DFT results

ωB97X-D3(BJ) gives gaseous Ti(NH2)2(NMe2) (name: diamido(dimethylamido)titanium) a min. Ti-N distance (centre to ligand) of 1.898 Å, a longest Ti–N distance from the central atom to a ligand of 1.921 Å, a smallest ∠(N–Ti–N) of 119 degrees and a θ_max(N–Ti–N) of 120 degrees.
r²SCAN predicts that cubic TiN (space group Fm-3m) (in shear on (110) along [001], other stresses relaxed) (remark: past the first instability in r2SCAN) has a shortest interatomic distance d(Ti–N) at the highest stress for pairs that were neighbours before straining of 2.06 Å and a d_max(Ti–N) at peak stress over pairs that are neighbors at zero strain of 2.25 Å.